Calculated properties

When Ir substituting for Rh in Sc3Rh2In3 [P-62m] (1 in 6) is calculated with HSE06 hybrid DFT, the substitution energy is 0.13 eV.
When the neutral Au vacancy (VAu) (site 4 of 5) in AlAgAu14 [P4/mmm] (32-site supercell, all Δμ = 0 relative to the elemental phases) is calculated with MS2 (remark: doubtful: it includes the strain energy of another functional's geometry), the formation energy is 0.96 eV.
When Cd2AgCu3Ge2Se4Te4 [P1] is calculated with HSE06 hybrid DFT, the volumetric mass density is 5.786 g/cm3, the average distance from each atom to its closest neighbor is 2.508 Å, the cell parameter a is 7.227 Å, the b lattice parameter is 7.299 Å, the c is 8.551 Å and the average distance from Ag to its 4 nearest neighbors is 2.686 Å.
When a 2D sheet of Po3Bi2 [R-3m] (3 monolayers) is calculated with PBEsol+D3, the electron affinity is 4.60 eV.
When the (110) surface plane of InNiCoHf [F-43m] (4.4-Å-thick slab) is calculated with HSEsol, the electronic density of states near the Fermi level (within about 0.2 eV) is 0.529 states/eV per atom, the degree of spin polarisation around E_F is -35.50 % and the largest on-site spin moment is 1.564 μB.
When Si6C5Ge [P-4m2] is calculated with TM, the electronic density of states near the Fermi level (within about 0.4 eV) is 0.131 states/eV per atom.
We ran r2SCAN+D3(BJ)+SOC on a neutral native Si interstitial (Si(i)) in Pd6BaSi4 [P-6m2] (supercell size: 33 atoms) and found that its electronic density of states near the Fermi level (within about 0.4 eV) is 0.375 states/eV per atom.
We ran HSE06 hybrid DFT on AuLa3S6 [P-1] and found that its cell parameter a is 4.564 Å, its b lattice parameter is 6.849 Å, its c is 8.544 Å, its volumetric mass density is 5.158 g/cm3, its average distance from each atom to its closest neighbor is 2.599 Å and its shortest interatomic distance is 2.354 Å.